Computed values

[r2SCAN+rVV10] 2H-MoTe2 (space group P63/mmc), Be on Mo's site (remark: this charge state isn't settled): distance from the Be atom to its nearest neighbour, Te (charge +2) = 2.49 Å, displacement of the Be atom from the lattice site (charge +2) = 1.39 Å, distance from the Be atom to its nearest neighbour, Te (charge +1) = 2.50 Å, displacement of the Be atom from the lattice site (charge +1) = 1.35 Å, distance from the Be atom to its nearest neighbour, Te (charge 0) = 2.55 Å, displacement of the Be atom from the lattice site (charge 0) = 1.23 Å